First-principles data

slab of Pca2_1 Hf₀.₅Zr₀.₅O₂(111) in contact on both sides with the (111) surface of short-circuited molybdenum electrodes, 6 cation planes thick, ordered alloy, bcc Mo strained to fit the film, abrupt single-domain model, polarization counted from cubic fluorite, planes counted from the interface that the polarization points away from
functional: r2SCAN+rVV10
remark: not checked against measurements; the electrode is strained by up to 7.2%
Fermi-level density of states of cation layer 1: 0.082 per eV per cation
Fermi-level density of states of cation layer 2: 0.0048 per eV per cation
Fermi-level density of states of cation layer 3: 0.00026 per eV per cation
Fermi-level density of states of cation layer 4: 0.00034 per eV per cation
Fermi-level density of states of cation layer 5: 0.0055 per eV per cation
Fermi-level density of states of cation layer 6: 0.099 per eV per cation

clean W(110) surface, reaction [C2H3O2]* + Ta(NMe2)5 → NMe2* + [C2H3O2]Ta(NMe2)4* (Ta(NMe2)5 = pentakis(dimethylamido)tantalum) at a full inhibitor layer of acetic acid (bound by AcOH → C2H3O2* + ½ H2; 7.4 per nm²), less one molecule per cell,, 1.48 nm² surface unit cell
functional: r2SCAN+rVV10
remark: not checked against measurements; from a constrained structure, not a true saddle
E_TS relative to the separated reactants: 7.57 eV
E_TS − E_IS, with the adsorbed state as initial state (IS): 8.18 eV

Si₅₂N₅₆H₁₆ model of Si-rich a-SiN:H with 13% hydrogen content, reaction Si-N + NH3 → Si-NH2 + H-N of one molecule with one Si-N bond, at the bond with the lowest-energy activated complex found
functional: r2SCAN on r2SCAN+rVV10 geometries
remark: barely checked against measurements; the glass is a bond-switching model; probably about 0.2 eV too low, to judge by coupled cluster on molecules
reaction barrier measured from the molecule's most stable state beside the bond: 0.94 eV

reactant-side complex on the gas-phase abstraction pathway from AlCl₃ + H to AlCl₂ + HCl, doublet state
functional: ωB97M-V//ωB97X-D3(BJ)
remark: not checked against measurements
enthalpy relative to the separated reactants at 298 K: -4.1 kJ mol⁻¹

wurtzite AlN in #186, O interstitial, charge 0, Cs symmetry, atom: the defect's O, with 1 N and 2 Al as neighbours
functional: DFT (r2SCAN)
largest wavenumber from the one-atom partial Hessian (rest of the lattice frozen): 870 1/cm
Einstein-oscillator wavenumber ν̃_E for one atom vibrating along its second-stiffest axis in an otherwise rigid lattice: 568 1/cm
lowest principal Einstein frequency of the atom with the rest of the lattice held fixed: 232 1/cm

CH3N(CH2)NH2 adsorbed on Mo(110)
functional: optB88-vdW//rev-vdW-DF2
remark: the same calculation in rev-vdW-DF2 missed its lab check
E_f [CH₄(g)/NH₃(g)/H₂(g) reference]: 1.57 eV

the gas-phase dissociative electron attachment e⁻ + InMe(dmp) → In(dmp) + CH3⁻, dmp: 3-dimethylaminopropyl
functional: PBE0-D3(BJ)//ωB97X-D3(BJ)
remark: not checked against measurements
0 K thermochemical limit for the reaction: 1.33 eV

charge-compensated Ga-doped tetragonal Hf₀.₅Zr₀.₅O₂ (P42/nmc) with Ga on 12.5% of cation sites and vacancies on 3.12% of O sites, in-plane lattice fixed to the polar phase's (111) plane at 0% biaxial strain, most stable orientation of this phase, one Hf₁₄Zr₁₄Ga₄O₆₂ special quasirandom structure
functional: DFT-PBEsol
remark: not checked against measurements; the tetragonal cell is distorted, and is tetragonal only on average
shortest lattice parameter of the pseudocubic cell: 5.039 Å
length of the middle pseudocubic axis: 5.068 Å
largest pseudocubic lattice parameter: 5.175 Å

amorphous-phase InGaZnO₄, O atom (bonded to 2 Ga and 1 Zn; 3.09 Å from the defect) at an O vacancy (charge +2; the missing O was bonded to 2 Ga and 1 Zn; nearest metals Zn at 1.6 Å, Ga at 2.3 Å, Ga at 2.3 Å, Ga at 2.6 Å and Ga at 3.2 Å)
functional: HSE06 on r2SCAN geometries
remark: such values missed their lab check; a learned potential made the glass; the sign means little, as η is near 1
C_Q(¹⁷O): -4.21 MHz

Ag in Fm-3m, intrinsic stacking fault on (111), in a short supercell
functional: PBEsol on r2SCAN geometries
remark: the same calculation in r2SCAN missed its lab check on alloys
planar fault energy: 21.2 mJ/m²

[Ni(C₇H₄O₃)(H₂O)₄] in aqueous solution, octahedral, triplet, ligand bound by 1 carboxyl O and 1 phenolic O; ligand, in any protonation state: salicylate
functional: ωB97M-V/SMD//B3LYP-D4 with no outer waters
Wiberg bond order from Ni to the ligand's phenolic O: 0.24
WBI(Ni–O_carboxyl): 0.22
Wiberg bond index (WBI) of the Ni–water bond: 0.14

monoclinic ZrO2 in P21/c, interstitial F, net spin 1 μB at charge 0 and 0 μB at charge -1, in a metastable form at charge 0
functional: HISS
remark: such values missed their lab check
vertical transition energy for radiative electron capture, initial charge state 0: 2.64 eV
vertical photoionization energy for electron emission from charge state -1: 5.99 eV